{"compound": "bare Cu(111) surface versus the β-Si3N4(0001) surface with 6.0 OH per nm² and 6.0 NH per nm²", "system": "initial uptake of (cyclopentadienyl)tris(dimethylamido)hafnium with no inhibitor, p_precursor = 10 Pa", "method": "transition-state theory on optB88-vdW//r2SCAN+rVV10 (no better than guessing on published processes)", "remark": "r2SCAN+rVV10 missed its lab check on sticking probabilities; first steps on ideal surfaces, not a film's selectivity; the slab has a lower form; this approach missed its lab check on selectivity; uptake on Cu(111) may be too high; uptake on hydroxylated Si3N4 may be too high", "base-10 logarithm of the Cu(111)-to-hydroxylated-Si3N4 uptake rate ratio at 150 °C": -0.1, "base-10 logarithm of the Cu(111)-to-hydroxylated-Si3N4 uptake rate ratio at 250 °C": -0.8, "base-10 logarithm of the Cu(111)-to-hydroxylated-Si3N4 uptake rate ratio at 350 °C": -1.6}
{"compound": "Al(EtCp)I2 adsorbed on Al/Co-terminated CoAl(110)", "method": "r2SCAN+rVV10//rev-vdW-DF2", "remark": "the same calculation in rev-vdW-DF2 missed its lab check; a bond is so stretched that an adsorbate may be little more than its pieces; some starts fell apart, so it may be short-lived; the slab's lower magnetic state isn't used", "ΔE_ads (negative for stable adsorption) [eV]": -4.62, "formation energy taking Al(s), CH4(g), HI(g) and H2(g) as the reference states [eV]": 1.05}
{"compound": "reaction chd* → cyclo[CH2CHCHCHCHCH]* + H* on Ir(111) precovered with 11.6 F per nm²", "system": "1.03 nm² cell, chd: 1,3-cyclohexadiene", "method": "harmonic transition-state theory on RPBE//rev-vdW-DF2", "remark": "any barrier to entering the layer is left out; may be too fast, as any rise to the separated fragments isn't counted", "log10(sr) at 300 °C, with sr the reactive sticking coefficient without blocking by the layer": -5.5}
{"compound": "gas-phase dissociative ionization e⁻ + ZnMe(tBu) → Zn(tBu)⁺ + CH3 + 2 e⁻", "method": "r2SCAN-D4//ωB97X-D3(BJ)", "remark": "not checked against measurements", "Eth (thermochemical, 0 K) [eV]": 9.35}
{"compound": "clean GaAs(110)", "system": "C atom (in C2H5; bonded to 2 H and C, and to Ga of the surface) of reacted ZnEt2 (split into C2H5Zn (on As) and C2H5 (on Ga)), coverage = 0.74/nm2", "method": "PBEsol ΔSCF on r2SCAN+rVV10 geometries", "remark": "not checked against measurements; other products may be lower", "core-level C 1s binding-energy shift (relative to C bonded to 2 H, C and Zn in gaseous ZnEt2) [eV]": -1.39}
{"compound": "α-cristobalite SiO2(101) with single silanols (one OH per surface Si) at 4.9 per nm²", "system": "reaction O-H* + HfCp(NMe2)3 → O-Hf(NMe2)3* + CpH (first ligand exchange), A = 1.63 nm² per surface cell", "method": "RPBE//r2SCAN+rVV10", "remark": "r2SCAN+rVV10 missed its lab check on barriers; a higher saddle may lie on the way; other bonds change too", "reverse barrier from the adsorbed products [eV]": 1.54}
{"compound": "O interstitial in 1:1:4 (In:Ga:Zn) amorphous In-Ga-Zn oxide", "method": "HISS", "remark": "a learned potential made the glass; not checked against measurements, and a related check on crystals missed", "standard deviation over sites of the Fermi level at which charge states 0 and -2 have equal formation energy [eV]": 0.31, "standard deviation of ε(0/-2) − E_VBM across sites [eV]": 0.29}
{"compound": "Ni_1 on W(100)", "method": "transition-state theory on r2SCAN+rVV10", "remark": "this method missed its lab check on barriers; a lower route may have been missed; the slab's magnetism may be an artefact", "hopping rate per path in the easiest direction at 25 °C [s⁻¹]": 1.2e-06, "hopping rate per path in the easiest direction at 100 °C [s⁻¹]": 0.0064, "hopping rate per path in the easiest direction at 250 °C [s⁻¹]": 110, "hopping rate per path in the easiest direction at 400 °C [s⁻¹]": 25000}
{"compound": "non-crystalline InGaZnO4 formed by cooling at 270 kelvin per picosecond", "system": "O atom (bonded to 3 In and 1 Zn at 1.96 to 2.34 Å), quenched structure 1, no defects", "method": "DFT (r2SCAN)", "remark": "such values missed their lab check; a learned potential made the glass", "¹⁷O QCC (C_Q) [MHz]": -3.48, "asymmetry parameter η of the electric field gradient tensor": 0.49}
{"compound": "IrAl(110) slab with one P atom substituted at the Ir site 4.4 Å below its Al/Ir-terminated surface", "method": "r2SCAN+rVV10 on rescaled rev-vdW-DF2 geometries", "remark": "the same calculation in rev-vdW-DF2 missed its lab check on pure metals", "substitution energy of P for Ir (P referenced to gas-phase PH3 minus 3/2 H2, Ir to solid Ir) [eV]": 3.55}
{"compound": "β-Si3N4", "space_group": "P63/m, No. 176", "system": "B substituting for Si, charge 0, spin 1/2, about Cs symmetry, nucleus: Si with 4 N at 1.72 to 1.81 Å, 1.81 Å from the atom with the most spin, mean of 2 alike", "method": "DD-PBE0 on HSE06 geometries", "remark": "the isotropic part lacks core polarization", "Fermi-contact hyperfine coupling a for silicon-29 [MHz]": 27.1, "b(²⁹Si) (A∥ = a + 2b) [MHz]": 0.28}
{"compound": "elementary step AlH2F* → AlH2* + F* at the Al/Rh-terminated (110) surface of RhAl", "method": "rev-vdW-DF2", "remark": "this method puts whole depositions too far uphill", "reaction energy E_rxn, non-interacting separate adsorbates [eV]": 1.20}
{"compound": "H-covered Si(001)-2×1, with its top two layers of Ge", "system": "reaction H* + H* → H2(g) (recombinative desorption) at the two atoms of one dimer (Ge-H and Ge-H), A = 2.36 nm² per surface cell", "method": "transition-state theory on rev-vdW-DF2//r2SCAN+rVV10", "remark": "r2SCAN+rVV10 missed its lab check on barriers; a higher saddle may lie on the way; a lower path may exist; other bonds change too; the surface rearranged as it relaxed", "base-10 logarithm of the barrier-crossing rate constant in s⁻¹ at 400 °C": -0.7, "base-10 logarithm of the barrier-crossing rate constant in s⁻¹ at 600 °C": 2.6, "base-10 logarithm of the barrier-crossing rate constant in s⁻¹ at 800 °C": 4.7, "base-10 logarithm of the barrier-crossing rate constant in s⁻¹ at 1000 °C": 6.2}
{"compound": "bare α-Al2O3(0001) slab", "system": "ordered monolayer of the phosphonic acid C12H24F3O3P (R-PO(OH)2 → RPO3H* + H*, R = 12,12,12-trifluorododecyl, H* on a surface anion), surface density 3.83 molecules per nm², 3 in each cell", "method": "rev-vdW-DF2", "remark": "this kind of calculation missed its lab check; such changes were mostly too negative; includes a rearrangement of the surface", "work function change upon coating (vacuum level shift, no band bending) [eV]": 0.53}
{"compound": "CuAu-I GaAlAs2", "system": "Gd substituting for Ga, alloy with ordered site occupancies", "method": "DD-RSH-CAM", "sole stable charge state [e]": 0.00}
{"compound": "bare ruthenium(0001)", "system": "tetrakis(dimethylamido)hafnium adsorbed on a full inhibitor layer of 1,2,4-triazole (bound by triazole → C2H3N3*; 3.8 per nm²), less one molecule per cell,, A = 1.57 nm² per cell", "method": "r2SCAN+rVV10", "remark": "not checked against measurements; it binds more strongly between the inhibitors", "molecular E_ads, negative for exothermic adsorption [eV]": -1.06}
{"compound": "N dangling bond (backed by two Si) near the interface of Si2N2O on Si(001)", "system": "0.4 Å into the a-Si2N2O from interface 1", "method": "hybrid DFT (HSE06)", "remark": "one site in one model; one charge is only metastable; the defect moves or rebonds away from this site; a nearby site is lower; a lower state of another sort isn't counted; this method missed its lab check", "0/-1 CTL with respect to the VBM of Si [eV]": 1.60}
{"compound": "two-atom system of uncharged Ar and Bi in free space", "system": "lowest electronic state found, head-on collision, vs. center-of-mass energy", "method": "scalar-relativistic CCSD(T)", "remark": "not checked against measurements", "internuclear separation at closest approach for E = 300 eV [Å]": 0.893, "internuclear separation at closest approach for E = 1000 eV [Å]": 0.639, "internuclear separation at closest approach for E = 3000 eV [Å]": 0.4448}
{"compound": "amorphous In-Ga-Zn oxide (In:Ga:Zn = 4:2:3)", "system": "O atom (bonded to 1 Ga and 2 Zn; to 1 Ga and 3 Zn without the defect; 2.93 Å from the defect) at an O vacancy holding two H (charge 0; as two H on metals; the missing O was bonded to 3 In; nearest metals In at 1.9 Å, In at 2.2 Å, In at 2.3 Å, Zn at 2.9 Å and Zn at 3.2 Å)", "method": "HSE06 on r2SCAN geometries", "remark": "such values missed their lab check; a learned potential made the glass", "¹⁷O QCC (C_Q) [MHz]": -4.12}
{"compound": "bare Mo(110)", "system": "reaction Ru(tmm)(CO)3 → C7H5O3Ru* + H* (by C-H scission; Ru(tmm)(CO)3 = tricarbonyl(trimethylenemethane)ruthenium) at a full inhibitor layer of 3-hexyne (bound by hexyne → C6H9* + ½ H2; 3.3 per nm²), less one molecule per cell,, 1.54 nm² cell", "method": "r2SCAN+rVV10", "remark": "not checked against measurements", "energy of the adsorbed products relative to the separated reactants [eV]": -1.50}
{"compound": "amorphous MoO3 with 4.1 OH per nm² (a model of molybdenum's native oxide)", "system": "reaction [C2H3O2]* + HfCl4 → Cl* + [C2H3O2]HfCl3* at a full inhibitor layer of acetic acid (bound by AcOH + OH* → C2H3O2* + H2O; 4.1 per nm²), less one molecule per cell,, 1.46 nm² cell", "method": "HSE06-D3(BJ)//r2SCAN+rVV10", "remark": "not checked against measurements; a structure isn't fully relaxed; one patch of a glass that a learned potential made; other bonds change too; the reference layer relaxed to a lower form", "energy of the adsorbed products relative to the separated reactants [eV]": -1.26}
{"compound": "two-atom system of uncharged Si and Cr in free space", "system": "lowest state found, E(AB) − E(A) − E(B)", "method": "scalar-relativistic CCSD(T)", "remark": "not checked against measurements", "energy relative to the separated atoms at R = 0.15 Å [eV]": 11460.0, "energy relative to the separated atoms at R = 0.2 Å [eV]": 6552.8, "energy relative to the separated atoms at R = 0.25 Å [eV]": 4172.1, "energy relative to the separated atoms at R = 0.3 Å [eV]": 2807.0, "energy relative to the separated atoms at R = 0.35 Å [eV]": 1900.6, "energy relative to the separated atoms at R = 0.4 Å [eV]": 1326.6}
{"compound": "amorphous oxide with a metal composition of In:Ga:Zn = 2:1:1", "system": "O atom (bonded to 2 In, 1 Ga and 1 Zn; to 1 In, 1 Ga and 1 Zn without the defect; 2.77 Å from the defect) at an O vacancy (charge +2; the missing O was bonded to 1 In and 2 Ga; nearest metals Ga at 2.3 Å, In at 2.5 Å, Ga at 2.6 Å, In at 3.1 Å and In at 3.6 Å)", "method": "DFT (r2SCAN)", "remark": "such values missed their lab check; a learned potential made the glass", "¹⁷O QCC (C_Q) [MHz]": 2.94, "asymmetry parameter η of the electric field gradient tensor": 0.83}
{"compound": "Si-N bond breaking in silicon oxynitride (modeled by the cluster Si(OSiH3)2(NH2)-NHSiH3) by H2O with assistance from H3PO4 in aqueous solution", "system": "3 additional explicit H₂O, etchant at 1 mol L⁻¹, associative reaction path", "method": "ωB97M-V/SMD//B3LYP-D4", "remark": "this method missed its lab check", "G(INT3, adduct) − G(separated reactants) at 25 °C [kJ/mol]": -19.2, "ΔG(isolated reactants → TS4 with 2 H transfers) at 25 °C [kJ/mol]": -11.3, "free energy of the adduct INT4 relative to the isolated reactants at 25 °C [kJ/mol]": -24.5, "Gibbs free energy at 25 °C of the fifth transition structure (breaking Si–O bond) referenced to the infinitely separated reactants [kJ/mol]": 4.1, "Gibbs free energy of the fifth intermediate (adduct) relative to the separated reactants at 25 °C [kJ/mol]": -18.7, "ΔG‡ of the Si-N bond-breaking transition state TS6 with respect to the separated reactants at 25 °C [kJ/mol]": 3.8}